hexagonal GaN, Os atom occupying a Ga lattice site, charge +1, atom: N with 1 Os at 1.96 Å and 3 Ga at 1.98 to 1.99 Å, 2.0 Å from the defect | HSE06 ΔSCF on r²SCAN geometries (remark: such values missed their lab check) | N 1s BE shift vs. pristine crystal: 0.93 eV